DFT results

With GGA-PBEsol, we obtain for the band of the antisymmetric C-H stretch of CH2 bonded to two C (mixed with the antisymmetric C-H stretch of CH2 bonded to C and Si; one mode per cell) at the reacting site after the step Si-H* + Si(nPr)(OMe)3 → Si-Si(nPr)(OMe)2* + MeOH on Si(100)-(2×1), with one H on each dimer atom (1.2 nm² cell) (remark: not checked against measurements; the product may have lower forms; rough, from few k-points) an in-plane infrared intensity I_x + I_y per cell of 8.9 km/mol. With ωB97M-V//ωB97X-D3(BJ), we obtain for the gas-phase dissociative electron attachment e⁻ + GeCl2(NMe2)2 → GeCl(NMe2)2⁻ + Cl (remark: not checked against measurements) a thermodynamic threshold energy at 0 K of 1.59 eV. Calculations on Zr(NEtMe)4 adsorbed on Mo(110), with half a layer of O in threefold hollows (2×1) (coverage 0.55 per nm², intact) with r2SCAN+rVV10 (remark: at best metastable, as a reacted form is lower in r2SCAN+rVV10) yield an E_def(surface) of 0.77 eV, a ΔE_def of the adsorbate of 2.54 eV, an interaction energy between the deformed adsorbate and the deformed surface of -5.79 eV and an E_ads,nl (nonlocal dispersion part of the adsorption energy) of -1.52 eV. With PBEsol (partly with r2SCAN force constants) + T-matrix and Boltzmann transport, we obtain for boron in an interstitial position (Bᵢ) in AlN (charge +3, no free-carrier scattering, 1e20 defects/cm³, averaged over directions) (remark: the same calculation in r2SCAN missed its lab check on dopants that give free carriers; the defect's scattering is probably a little low; from a small supercell, whose images affect the defect strongly) a LTC at room temperature with a 20 nm boundary MFP of 22.9 W/m-K, a LTC at room temperature with a 100 nm boundary MFP of 41.6 W/m-K and a LTC at room temperature with a 1000 nm boundary MFP of 69.4 W/m-K. With HSE, we obtain for an oxygen vacancy (V_O) in ZnGaInO₄ (space group P2/m) (with its cations ordered, on the O site with 3 In + 1 Zn neighbours at a mean 2.12 Å, net spin 0 μB at charge +2 and 1 μB at charge +1, in a metastable form at charge +2) (remark: one charge is never the lowest (negative U); such energies were too low in their lab check) a vertical optical transition energy for electron ionization at q = +1 of 1.41 eV and a photon energy of vertical emission on hole capture at charge +1, if radiative of 1.61 eV. With r2SCAN+rVV10 with HSE06 band edges, we obtain for a sodium atom occupying a tungsten lattice site (Na_W) in 2H-WS₂ (space group P6₃/mmc) (in the growth that favours it most, with chemical potentials relative to the elements of -1.89 eV for Na and -2.49 eV for W) (remark: not checked against measurements) a formation energy at the VBM for charge state 0 of 4.45 eV, a formation energy at the VBM for charge state -1 of 4.73 eV, a formation energy at the VBM for charge state -2 of 5.73 eV and an energy of defect formation with the Fermi level at the gap centre of 3.94 eV. Calculations on CH at an tellurium site in freestanding monolayer 2H-MoTe₂ with HSE (remark: a lower bound, as the guest's own compounds aren't counted; not checked against measurements) yield a ΔH_f of the neutral defect, Mo-rich, C referenced to graphite and H to H₂ gas of 1.59 eV and a ΔH_f of the neutral defect, Te-rich, C referenced to graphite and H to H₂ gas of 2.09 eV. With r2SCAN+rVV10, we obtain for a wurtzite Al₀.₆₇Sc₀.₃₃N (0001) film sandwiched between short-circuited SrO-terminated SrIrO₃(001) electrodes (8 cation planes thick, ordered alloy with zigzag chains of the rarer cation, cubic perovskite SrIrO3 strained to fit the film, single domain, polarity named as it started, planes counted from the interface that the polarization points away from) (remark: not checked against measurements; the electrode is strained by up to 5.1%; the film didn't stay uniform, so its phase and any polarization are only the starting ones; an electrode reconstructed; an interface reacted) an average Bader charge of the cations in cation plane 7 of 2.22 e and an average Bader charge of the cations in cation plane 8 of 2.22 e. Calculations on gaseous TiCl2Br (name: bromodichlorotitanium) with ωB97X-D3(BJ) yield a vibrational wavenumber in the harmonic approximation (mode 1 out of 6, lowest first) of 80 cm-1, a vibrational wavenumber in the harmonic approximation (mode 2 out of 6, lowest first) of 82 cm-1, a vibrational wavenumber in the harmonic approximation (mode 3 out of 6, lowest first) of 94 cm-1, a vibrational wavenumber in the harmonic approximation (mode 4 out of 6, lowest first) of 310 cm-1, a vibrational wavenumber in the harmonic approximation (mode 5 out of 6, lowest first) of 468 cm-1 and a vibrational wavenumber in the harmonic approximation (mode 6 out of 6, lowest first) of 512 cm-1. Calculations on O replacing one S atom in an isolated Janus MoSSe monolayer of 2H type with HSE yield a stable defect charge q (E_F = midgap) of 0.00 e and an only stable charge state of 0.00 e. With DD-PBE0 on r2SCAN geometries, we obtain for Ca_i in a-SiBCN:H (8% H) (mean over cells' lowest sites) (remark: not checked against measurements; the glass is a bond-switching model; the guest binds to a flaw of the glass in some cells; a charge between them is left out, as it didn't stay on the guest) a trap level E_t − E_v (0/2+) of 1.42 eV. With ωB97M-V//ωB97X-D3(BJ), we obtain for the dissociation of gas-phase (COF)₂⁺ into OCFCO⁺ and F (parent molecule: oxalyl fluoride) (remark: not checked against measurements) a reaction energy for dissociation at 0 K of 1.70 eV. With r²SCAN, we obtain for amorphous indium zinc oxide (2:1 In:Zn) with one O replaced by Cl (at an O site originally bonded to Zn at 1.96 Å, Zn at 2.04 Å, In at 2.13 Å, In at 2.20 Å) (remark: a learned potential made the glass; not checked against measurements; one site in one model) an energy of the oxygen vacancy filling reaction with half a molecule of Cl₂ (defect charge 0 unfilled and +1 filled, Fermi level at the conduction band minimum, negative if favoured) of -2.33 eV and an energy of the oxygen vacancy filling reaction with half a molecule of Cl₂ (defect charge +2 unfilled and +1 filled, Fermi level at the conduction band minimum, negative if favoured) of -1.24 eV. With r2SCAN+rVV10, we obtain for an N atom (in C2H6N; bonded to 2 C, and to Ta of the surface) of reacted SiMe3(NMe2) (split into C3H9Si (on N) and C2H6N (on Ta)) on bare cubic TaN(100), distorted (coverage 0.65 per nm²) (remark: the thin slab distorts; the surface is metastable, as it has a lower form; other products may be lower) a shortest N-C bond distance of 1.44 Å, a longest N–C bond length of 1.45 Å, a nitrogen–tantalum bond distance to the surface of 2.12 Å and a vertical distance above the highest heavy atom of the adsorbate-free surface of 1.6 Å. Calculations on an excess Rh atom in a SiC:H dielectric with 42% H (mean over cells' lowest sites) with r2SCAN+rVV10 on r2SCAN geometries (remark: not checked against measurements; the glass is a bond-switching model; charge or spin leaves the guest in some cells) yield a trap level E_t − E_v (0/1+) of 0.91 eV and a trap level E_t − E_v (1−/0) of 1.38 eV. With r²SCAN, we obtain for missing oxygen atom in amorphous In-Ga-Zn oxide with In, Ga and Zn in the atomic ratio 2:1:2 (mean over O sites bonded to 1 In + 2 Zn) (remark: a learned potential made the glass; not checked against measurements) a relative energy with respect to the average oxygen site, charge +2 of 0.10 eV.